Calculations on Ti$_2$Ir (space group I4/mcm) (on the lattice of Zr2Ir) with HSE06 yield a calculated band gap of 0.00 eV.